Q: What does rev-vdW-DF2 give for H2* → 2 H* on Al-terminated Al3Ta(110) with 2.9 I atoms per nm² preadsorbed (cell cross-section 1.4 nm^2) (remark: not checked against measurements)?
A: The reaction energy (each species adsorbed separately) is -0.54 eV.

Q: What does rev-vdW-DF2 on r²SCAN+rVV10 geometries give for the reaction In-O + H2 → In-H + H-O of one molecule with one In-O bond in InGaZnO4 in non-crystalline form (one typical bond of length 2.18 Å, attacked In linked to 5 O, leaving O linked to 1 Ga, 1 Zn and 1 In making 114° and 126° with the bond) (remark: the same calculation in r2SCAN+rVV10 missed its lab check on reaction energies; a learned potential made the glass; other bonds change too; the search is unsure in glasses with a metal; reducing the cations instead may be far more favourable)?
A: The reaction energy (from the free gas and the empty glass, negative if favourable) is 1.06 eV.

Task: estimate the rev-vdW-DF2 result for the reaction HCOOH* → HCO* + OH* on Ru(0001) precovered with 1.3 dmbd per nm² (1.59 nm² cell, dmbd: 2,3-dimethylbutadiene) (remark: not checked against measurements; an adsorbed state may be short-lived).
Answer: reaction energy (each species adsorbed separately) -0.41 eV

Q: What does optB88-vdW//rev-vdW-DF2 give for Al(C2H5)3Cl(ads) → Al(C2H5)3(ads) + Cl(ads) on Al-terminated NiAl(100) (remark: this method puts whole depositions too far uphill)?
A: The reaction energy (each species adsorbed separately) is -0.02 eV.

Q: What does rev-vdW-DF2 give for the reaction Cu(C2H5)* → Cu(C2H4)* + H* on Al/Cu-terminated η2-CuAl(001) (axes b < c < a) (remark: this method puts whole depositions too far uphill)?
A: The reaction energy (each species adsorbed separately) is 0.35 eV.

Task: estimate the r²SCAN+rVV10//rev-vdW-DF2 result for the reaction Al(CH3CH(CH2)CH3)2(iPr-amd)* → Al(CH3CH(CH2)CH3)2* + iPr-amd* on Al/Cu-terminated θ-CuAl2(101) (iPr-amd: N,N'-diisopropylacetamidinate) (remark: this method puts whole depositions too far uphill).
Answer: reaction energy (each species adsorbed separately) -0.28 eV

Q: What does rev-vdW-DF2 on r²SCAN+rVV10 geometries give for the reaction Al-N + CH3OH → Al-OCH3 + H-N of one molecule with one Al-N bond in AlN in non-crystalline form (lowest obtained in a survey of bonds of the same type) (remark: the same calculation in r2SCAN+rVV10 missed its lab check on reaction energies; a learned potential made the glass; the search is unsure in glasses with a metal)?
A: The reaction energy (from the free gas and the empty glass, negative if favourable) is 1.30 eV.

Q: What does rev-vdW-DF2 give for the Rh(acac)* + O* ⟶ Rh(CH3C(O)CHC(CH2)O)* + OH* step on Rh(100) (acac: acetylacetonate) (remark: this method puts whole depositions too far uphill)?
A: The reaction energy (each species adsorbed separately) is -0.42 eV.

Task: estimate the HSE06-D3(BJ)//r²SCAN+rVV10 result for the reaction CH3* + H* → CH4(g) (recombinative desorption) at the two atoms of one dimer (Ge-CH3 and Sn-H) on Cl/Ge(001)-(2×1), Cl-covered everywhere but the reaction site (periodic surface cell, 2.56 nm²) (remark: not checked against measurements; the surface rearranged as it relaxed).
Answer: reaction energy (to the separated products) 0.70 eV, reaction energy (to the adsorbed products, before desorption) 0.40 eV and desorption energy of the gaseous product 0.31 eV

Task: estimate the ωB97M-V//r²SCAN+rVV10 result for the ligand transfer F* + TiCl4 → Cl* + TiFCl3, which hands Cl to a top Sn atom (originally bonded to 6 F; already with 1 Cl in place of as many F) on SnF4(001) surface (1.65 nm^2 surface supercell) (remark: not checked against measurements; the product has a lower form).
Answer: reaction energy (from the separated reactants to the separated products) 1.40 eV and desorption energy of the gaseous product 1.19 eV

Task: estimate the RPBE//rev-vdW-DF2 result for the reaction MoH2Cp2* → MoH2(cyclo[CCHCHCHCH])(Cp)* + H* on Mo(111) (remark: this method puts whole depositions too far uphill; an adsorbate's ring lies on the surface, and has nearly left its metal).
Answer: reaction energy (each species adsorbed separately) -0.44 eV

Q: What does HSE06-D3(BJ)//r²SCAN+rVV10 give for the reaction OH* + MeOH → OMe* + H2O (surface group's replacement) on hydroxylated C-type (bixbyite) Y2O3(111) with 3.1 bridging OH per nm² (slab area 1.94 nm² per cell) (remark: not checked against measurements; the product isn't quite the equation's)?
A: The reaction energy (from the separated reactants to the separated products) is -0.07 eV, the reaction energy (from the separated reactants to the adsorbed products, before desorption) is -1.13 eV and the desorption energy of the gaseous product is 1.06 eV.

Q: What does r²SCAN+rVV10//rev-vdW-DF2 give for the carbon-depositing step CCHCCC* → CCHCC* + C* on mixed aluminum/ruthenium-terminated RuAl(110) (remark: not checked against measurements; the slab's lower magnetic state isn't used)?
A: The reaction energy (each species adsorbed separately) is -0.58 eV.

Q: What does RPBE//rev-vdW-DF2 give for the reaction HfH(cyclo[CCHCHCHCH])Cl* → HfH(cyclo[CCHCHCHCH])* + Cl* on Hf/N-terminated HfN(100) (remark: this method puts whole depositions too far uphill)?
A: The reaction energy (each species adsorbed separately) is 0.47 eV.

Task: estimate the rev-vdW-DF2 result for the fragmentation of surface-bound SiH3CH3 into CH3 and SiH3 adsorbates on Si-terminated Mo3Si(110) after preadsorption of 8.9 × 10¹⁴ Cl atoms/cm² (cell cross-section 1.35 nm^2) (remark: not checked against measurements; the layer rearranges into a higher form than its reference, and a lower one may exist).
Answer: reaction energy (each species adsorbed separately) 1.59 eV

Task: estimate the PBE0-D3(BJ) on r²SCAN+rVV10 geometries result for the reaction As-Se + HCl → As-Cl + H-Se of one molecule with one As-Se bond in amorphous As2Se3 (at one 2.4 Å bond picked as typical, with the attacked As bonded to 3 Se, and the leaving Se to 1 Se and 1 As at an angle of 97° to the bond) (remark: the same calculation in r2SCAN+rVV10 missed its lab check on reaction energies; a learned potential made the glass; includes a lasting rearrangement of the glass).
Answer: reaction energy (from the free gas and the empty glass, negative if favourable) 0.15 eV

Q: What does RPBE//rev-vdW-DF2 give for CH3CCH(ads) → CH2CCH(ads) + H(ads) on Al-terminated Ni2Al3(10-11) (remark: not checked against measurements)?
A: The reaction energy (each species adsorbed separately) is -0.04 eV.

Q: What does optB88-vdW//rev-vdW-DF2 give for the reaction AlI* + H* → Al* + HI* on Al-terminated D023-ZrAl3(110) (remark: this method puts whole depositions too far uphill)?
A: The reaction energy (each species adsorbed separately) is 1.49 eV.

Task: estimate the r²SCAN+rVV10 result for the ligand transfer F* + BCl3 → Cl* + BFCl2, which hands Cl to a top In atom (originally bonded to 6 F; already with 2 Cl in place of as many F) on InF3(01-12) surface (1.17 nm^2 surface supercell) (remark: not checked against measurements; a state may be metastable).
Answer: reaction energy (from the separated reactants to the separated products, in the surface's lowest form found) -0.51 eV

Q: What does rev-vdW-DF2//r²SCAN+rVV10 give for the etch step *TaF3 + *F → TaF4(g) (the Ta is an adatom, and takes F from the terrace) on Ta(110) whose terrace holds 0.8 F atoms per nm² (1.23 nm^2 surface supercell) (remark: not checked against measurements; its electronic state is in doubt)?
A: The reaction energy (to the adsorbed products, before desorption) is -0.26 eV.

Task: estimate the r²SCAN+rVV10//rev-vdW-DF2 result for decomposition of adsorbed CHC(O)CC(CH)O to adsorbed CHC(O)CCO and adsorbed CH on the Ir(100) surface (remark: not checked against measurements).
Answer: reaction energy (each species adsorbed separately) -0.24 eV

Task: estimate the HSE06-D3(BJ)//r²SCAN+rVV10 result for the etch step (*O)SiF3 + HF(g) + NH3(g) → *OH + NH3(g) + SiF4(g) (HF breaking the last Si-O back bond, with NH3 as the proton's relay; once the site has reacted with 2 HF) on amorphous SiO2 with 4.1 × 10¹⁴ F atoms/cm² (at the silicon atom originally bound to fluorine at 1.56, 1.57 and 1.57 Å and to oxygen at 1.60 Å, with the 1.60 Å bond being cleaved, 1.45 nm² slab model) (remark: not checked against measurements; one patch of a glass that a learned potential made; one site of one small amorphous model; the surface is metastable, as it has a lower form).
Answer: reaction energy (from the separated reactants to the separated products) 0.02 eV, reaction energy (from the separated reactants to the adsorbed products, before desorption) -0.73 eV and desorption energy of both gaseous products 0.75 eV

Q: What does r²SCAN+rVV10//rev-vdW-DF2 give for H2(ads) → 2 H(ads) on Al/Ir-terminated IrAl(110), Cl precoverage 8.8 nm⁻² (cell cross-section 1.02 nm^2) (remark: not checked against measurements; the surface itself rearranges)?
A: The reaction energy (each species adsorbed separately) is -0.52 eV.

Q: What does rev-vdW-DF2//r²SCAN+rVV10 give for the ligand transfer F* + TiCl4 → Cl* + TiFCl3, which hands Cl to a top Zr atom (originally bonded to 5 F and 3 O; already with 2 Cl in place of as many F) on fluorinated monoclinic ZrO2(-111), with 18.0 F per nm² (1.33 nm² cell) (remark: not checked against measurements; other bonds change too; the ligand ends on another atom; the starting surface has a lower form; the surface is metastable, as it has a lower form)?
A: The reaction energy (from the separated reactants to the separated products) is 0.25 eV.